Crystal & Case & Functional & Remark & Average ICOHP of the Br-W bonds for added Br coordinated to 1 W [eV] & Mean bromine–tungsten bond order (ICOBI) for added bromine bound to 1 W \\
\hline
clean W(110) surface after uptake of 14.2 Br atoms/nm² & lateral cell area of 0.85 nm² & r²SCAN+rVV10 & a rebuilt layer, which a real surface needn't reach; from a provisional projection & -3.99 & 0.82 \\